polar Pca2_1 HfO2(111) slab between the N faces of two WN(0001) electrodes shorted together, 6 cation planes thick, NiAs-type WN strained to fit the film, abrupt single-domain model, polarization counted from cubic fluorite, at the interface that the polarization points toward by r2SCAN+rVV10 (remark: not checked against measurements; the electrode is strained by up to 5.0%; an electrode reconstructed) → number of contacts per unit area between film O and electrode N atoms 4.5 per nm², minimum distance between O in the film and N in the electrode 1.38 Å, average O(film)–N(electrode) bond length 1.39 Å, number of contacts per unit area between film Hf and electrode N atoms 15.6 per nm², minimum distance between Hf in the film and N in the electrode 2.21 Å, average Hf(film)–N(electrode) bond length 2.46 Å
polar Pca2_1 ZrO2(111) slab between the N faces of two WN(0001) electrodes shorted together, 6 cation planes thick, NiAs-type WN strained to fit the film, abrupt single-domain model, polarization counted from cubic fluorite, at the interface that the polarization points away from by r2SCAN+rVV10 (remark: not checked against measurements; an electrode reconstructed) → number of contacts per unit area between film O and electrode N atoms 2.2 per nm², minimum distance between O in the film and N in the electrode 1.32 Å, average O(film)–N(electrode) bond length 1.32 Å, number of contacts per unit area between film Zr and electrode N atoms 4.4 per nm², minimum distance between Zr in the film and N in the electrode 2.46 Å, average Zr(film)–N(electrode) bond length 2.57 Å